Compound; Space group; System; Functional; Remark; Result
trigonal palladium thiophosphate; P3̄m1, #164; neutral vacant P site, P-rich regime; r2SCAN+rVV10; ends as S on P's site beside a vacancy of S; defect formation energy 2.44 eV
orthorhombic KNiPO₄·H₂O (100); Pmn2₁, #31; terminated by O over H; r2SCAN+U; -; sphere-integrated magnetisation of the outermost nickel atoms 1.65 μ_B